According to r²SCAN, an O atom (bonded to 2 Ga and 1 Zn at 1.85 to 1.95 Å) (the higher in coupling of 2 such) in amorphous InGaZnO₄ (defect-free, quenched sample 8) (remark: such values missed their lab check; a learned potential made the glass) has an oxygen-17 quadrupolar coupling C_Q of 4.85 MHz and an EFG asymmetry parameter η of 0.41.